First-principles data

Compound, Space group, System, Theory, Density of states within about 0.2 eV of the Fermi level [states/eV per atom]
Cu2Sb2Se5, C2/m, "sheet, 1 layer", HSE06+D3(BJ), 0.424